DFT results

cubic Co4Hf3V [Im-3m] by PBEsol => energy of mixing from CoV and CoHf in the Pm-3m structure 49.41 meV/atom, Poisson's ratio (Hill average) 0.327, longitudinal speed of sound in a polycrystal 4.725 km/s, transverse speed of sound in a polycrystal 2.397 km/s, elastic Debye temperature 328.9 K